Calculated properties

DFT-r2SCAN gives Ba₁₀Sr₅O₁₃Br₂ (C2/m, monoclinic) (close pair) a minimum distance between the two bromine atoms of 3.520 Å.